crystal, space group, case, functional, remark, result
SrCaPtAl, #160, "(11-20) surface plane, 10.8 Å film", TM, doubtful: it includes the strain energy of another functional's geometry, specific surface energy 0.86 J/m^2
LaYCu2Si2, -, "(11-20) film, about 8 Å thick (on the ordered crystal's own axes), with Ag for the outermost Cu", HSE06, -, calculated band-gap energy 0.00 eV
SrTiPt2Al, #119, "V_Sr^{0} defect, 25-atom cell, from the pure elements", PBEsol, -, ΔE_f 3.38 eV
Ta4MoS10, #160, "vanadium incorporated on the Ta sublattice (site 4 of 4), 8.33% V", HSE06+D3(BJ), doubtful, net μ_spin per cell 4.879 Bohr magnetons